Computed values

| compound | space group | method | result |
|---|---|---|---|
| La2Rh3CuGa4 | P-4m2 | r2SCAN meta-GGA | occupation n_5d per La atom 2.0; normalized first moment of the occupied La 5d projected density of states about EF -2.66 eV; occupation n_4f per La atom 0.2; normalized first moment of the occupied La 4f projected density of states about EF -1.79 eV; occupation n_4d per Rh atom 8.4; normalized first moment of the occupied Rh 4d projected density of states about EF -2.47 eV |
| Be2Br3Cl | Cm, #8 | r2SCAN+rVV10 | occupation n_4p per Br atom 5.2; centroid of the occupied Br 4p PDOS (E_VBM = 0) -1.58 eV; occupation n_3p per Cl atom 5.3; centroid of the occupied Cl 3p PDOS (E_VBM = 0) -2.60 eV |
| ZnIn2F4 | P2_1/m, #11 | r2SCAN+rVV10 | occupation n_2p per F atom 5.6; centroid of the occupied F 2p PDOS (E_VBM = 0) -6.21 eV |
| Sc3Rh2Sn | P4/mmm, #123 | r2SCAN meta-GGA | occupation n_5p per Sn atom 3.0; normalized first moment of the occupied Sn 5p projected density of states about EF -3.12 eV |
| Ba2InGaO5 | Cmc21 | r2SCAN meta-GGA | occupation n_4s per Ga atom 0.5; centroid of the occupied Ga 4s PDOS (E_VBM = 0) -5.24 eV; occupation n_4p per Ga atom 0.8; centroid of the occupied Ga 4p PDOS (E_VBM = 0) -3.12 eV; occupation n_2p per O atom 5.1; centroid of the occupied O 2p PDOS (E_VBM = 0) -1.49 eV |
| C9H8ClCoN3O3 | Cc, #9 | r2SCAN+rVV10 | occupation n_3d per Co atom 7.2; centroid of the occupied Co 3d PDOS (E_VBM = 0) -1.92 eV; occupation n_2p per C atom 2.4; centroid of the occupied C 2p PDOS (E_VBM = 0) -5.86 eV; occupation n_2p per O atom 4.8; centroid of the occupied O 2p PDOS (E_VBM = 0) -4.96 eV |
| C18H10S2 | P2_1/c, #14 | r2SCAN+rVV10 | occupation n_2p per C atom 3.1; occupation n_1s per H atom 0.7; centroid of the occupied H 1s PDOS (E_VBM = 0) -6.70 eV; occupation n_3p per S atom 3.9; centroid of the occupied S 3p PDOS (E_VBM = 0) -4.09 eV |
| K2Pd3As | R-3m, #166 | r2SCAN meta-GGA | occupation n_3p per K atom 6.0; normalized first moment of the occupied K 3p projected density of states about EF -14.44 eV; occupation n_4d per Pd atom 9.5; normalized first moment of the occupied Pd 4d projected density of states about EF -2.44 eV; occupation n_4s per As atom 1.6; normalized first moment of the occupied As 4s projected density of states about EF -11.23 eV |